First-principles data

AlN [P63mc], interstitial Li at the threading edge (a-type) dislocation, Burgers vector 1/3⟨11-20⟩, line along [0001], glide plane (1-100), core structure: 4 ring, one defect per 10.0 Å of line | r2SCAN | distance from Li to its nearest atom (in the bulk, charge +1) 1.92 Å | Löwdin charge of Li (in the bulk, charge +1) 0.85 e